{"formula": "MoOI* → MoO* + I* on Mo(110)", "xc": "RPBE//rev-vdW-DF2", "ETS − EIS, with the adsorbed reactant as initial state [eV]": 0.29}
{"formula": "conversion of the ring species cyclo[CCHCHCHCHCH]* to cyclo[CCCHCHCHCH]* with release of H* onto Ru(101̄5)", "xc": "r2SCAN+rVV10//rev-vdW-DF2", "remark": "the same calculation in rev-vdW-DF2 missed its lab check", "ETS − EIS, with the adsorbed reactant as initial state [eV]": 0.84}